Calculated properties

Pb₄S₂SeTe [Pm, monoclinic] was studied in optB86b-vdW, where its formation energy equals -0.5 eV/atom.

W₃GeO₈ [Pmmm, orthorhombic] was studied in r2SCAN, where its formation energy equals -1.9 eV/atom.

Within LDA, ordered MgSe₀.₈Te₀.₂ [I4̄m2, tetragonal] is found to have a lowest optical phonon at the zone centre (negative if imaginary) of 42.32 cm⁻¹.

ordered Sn₂.₅Ge₀.₅C₂ [R3m, rhombohedral] (biaxially strained by -0.75% in the (0001) plane) was studied in rev-vdW-DF2, where its volume equals 18 Å³/atom.